Calculated properties

crystal, symmetry, case, method, remark, result
Ga2O3 in non-crystalline form, -, "reaction Ga-O + NH3 → Ga-NH2 + H-O of one molecule with one Ga-O bond, lowest value found among bonds of this type", r2SCAN+rVV10, this method missed its lab check on reaction energies; a learned potential made the glass; the search is unsure in glasses with a metal; the attacked bond doesn't fully break; includes a lasting rearrangement of the glass, "ΔrE relative to the infinitely separated molecule and glass, negative if exoergic -1.18 eV"
β-ZrF4 (-111) facet, -, "ligand transfer F* + Zn(C2H5)2 → C2H5* + ZnF(C2H5), which hands C2H5 to a top Zr atom (originally bonded to 6 F), surface unit cell of 1.80 nm²", r2SCAN+rVV10, -, zero-point correction to the activation barrier from the adsorbed state 0.02 eV; ΔZPE‡ (separated reactants → TS) 0.02 eV; ZPE correction to the adsorption energy before reaction 0.01 eV
interstitial C at the Σ5 (310)[001] symmetric tilt grain boundary in θ-CuAl2, -, 2.2 solute atoms per nm², PBEsol + Landauer transport, the same calculation in r2SCAN missed its lab check on pure metals' clean boundaries; may include another fault beside the boundary; may not be converged, solute-induced increase in specific grain boundary resistance 0.384 fΩ m²; Sharvin-corrected specific resistance 0.831 fΩ m²; 1 − T̄ (T̄ = mean electron transmission probability) 44.3 %; G/A (Landauer) 0.5328 ×10¹⁵ S/m²
ordered Ga0.75Al0.25P, #215, "Ga-site Re, atomically ordered alloy", G0W0 from r2SCAN + r2SCAN relaxation energies, "spin-orbit coupling matters here, and is left out; less sure for a partly filled d or f shell; not converged with the cell's size; not checked against measurements", (0/1+) thermodynamic transition level above the valence band edge 0.76 eV; (1-/0) thermodynamic transition level above the valence band edge 2.00 eV